DFT results

CsMgF3 in Pm-3m by GW (G0W0 from LDA) => calculated minimum direct energy gap 10.64 eV